the reaction CH3CH2CH3* → CH3CH2CH2* + H* on Mo/Si-terminated tetragonal MoSi2(110) by harmonic transition-state theory on optB88-vdW//rev-vdW-DF2 (remark: the same calculation in rev-vdW-DF2 missed its lab check on barriers) => 200 °C forward rate constant, log10(k/s⁻¹) 1.8, 300 °C forward rate constant, log10(k/s⁻¹) 3.6, 400 °C forward rate constant, log10(k/s⁻¹) 4.9, log10 of the reverse rate coefficient in s⁻¹ per surface site at 300 °C, for unit coverages of the reacting species 6.8, log10 of the reactive sticking coefficient at 300 °C -7.1
Ru(0001), with a quarter layer of O in hcp hollows (2×2), after adsorbing 15.9 Cl per nm², 1.01 nm² cell by r2SCAN+rVV10 (remark: a rebuilt layer, which a real surface needn't reach) => mean Bader charge of lifted surface Ru bonded to 6 Cl from the added atoms, before modification 0.11 e, ⟨q_Bader⟩ after modification, lifted surface Ru bonded to 6 added Cl 1.05 e, ⟨d_Ru–Ru⟩ of intact back bonds prior to surface modification (lifted surface Ru bearing 6 added Cl) 2.700 Å, ⟨d_Ru–Ru⟩ of intact back bonds on the modified surface (lifted surface Ru bearing 6 added Cl) 2.697 Å